Calculated properties

We ran DFT (LDA) on Co6VTiN2 (#225) (remark: doubtful: it includes the strain energy of another functional's geometry) and found that its enthalpy of formation is -0.33 eV per atom.